First-principles data

Q: What does r2SCAN+rVV10 give for tetragonal KAlTe2 [I4/mcm]?
A: The EFG Vzz (K) is 1.98 ×10²¹ V/m², the EFG asymmetry parameter η at the K site is 0.00, the size of the K NMR quadrupolar coupling CQ is 2.89 MHz, the K NQR frequency ν_NQR (highest line) is 1.44 MHz, the EFG Vzz (Al) is -0.51 ×10²¹ V/m² and the EFG asymmetry parameter η at the Al site is 0.00.

Q: What does HSE06 hybrid DFT give for rhombohedral CsIrS2 [R-3m]?
A: The calculated bandgap is 2.2 eV.

Task: estimate the r2SCAN meta-GGA result for rhombohedral CaAu4Zn2Sn [R-3m].
Answer: unscreened Drude plasma energy 5.76 eV, minimum unscreened plasma energy over polarizations 4.06 eV, lowest plasmon frequency 10.51 eV, plasmonic figure of merit −ε′/ε″ at 633 nm 0.70, opaque-surface solar absorptance α_sol 26 % and daylight transmission at 10 nm thickness 18 %

Q: What does r2SCAN meta-GGA give for tetragonal Pd4Au3Ga [I4/mmm]?
A: The EFG Vzz (Pd) is -3.96 ×10²¹ V/m², the EFG asymmetry parameter η at the Pd site is 0.14, the size of the Pd NMR quadrupolar coupling CQ is 63.2 MHz, the Pd NQR frequency ν_NQR (highest line) is 18.9 MHz, the EFG Vzz (Ga) is -2.08 ×10²¹ V/m² and the EFG asymmetry parameter η at the Ga site is 0.00.

Q: What does r2SCAN meta-GGA give for tetragonal PaTcPO [P4/nmm]?
A: The density of states at the Fermi level is 0.40 per eV per atom.

Task: estimate the r2SCAN+U result for orthorhombic Li5FeBr8 [Cmmm].
Answer: density of states effective mass for electrons 17 mₑ, effective density of states in the conduction band at 300 K 1.8e+21 cm⁻³, splitting between the lowest CB and the next like-spin CB 0.02 eV, hole mass 3.1 mₑ, mdh* 3.8 mₑ and Nv at 300 K 1.9e+20 cm⁻³

Q: What does r2SCAN meta-GGA give for tetragonal Ti4Mn3Au [P4/mmm]?
A: The average net Bader charge per Ti atom is 1.17 e, the average net Bader charge per Mn atom is -1.13 e and the average net Bader charge per Au atom is -1.26 e.

Q: What does r2SCAN + spin-orbit coupling give for orthorhombic BaLaCuTeSe2 [Cmcm]?
A: The SOC-induced valence-band spin splitting is 0.00 meV, the valence-band spin-splitting strength αv is 0.00 eV Å, the CB spin splitting is 0.00 meV and the conduction band spin splitting parameter αc is 0.00 eV Å.

Q: What does r2SCAN+rVV10 give for monoclinic Ba2TiTe4 [P21/m]?
A: The bulk modulus is 26 GPa.

Task: estimate the r2SCAN meta-GGA result for Sr3Nb2O8 [R-3m].
Answer: formation energy per atom -3.1 eV atom⁻¹

Q: What does r2SCAN meta-GGA give for orthorhombic ScZrAl2 [Pmma]?
A: The ε2 at 3 eV excluding the intraband (Drude) term is 14 and the ε2 at 5 eV excluding the intraband (Drude) term is 8.6.

Q: What does r2SCAN+rVV10 give for Ba3MoN3 [P63/m] (remark: metallic, and in good metals electrons carry most of the heat)?
A: The bulk-to-shear modulus ratio is 1.88, the longitudinal speed of sound is 3.80 km/s, the transverse sound velocity is 2.12 km/s, the mean sound velocity vm is 2.36 km/s, the characteristic Debye temperature Θ is 243 K and the minimum lattice thermal conductivity κ_min is 0.54 W/(m·K).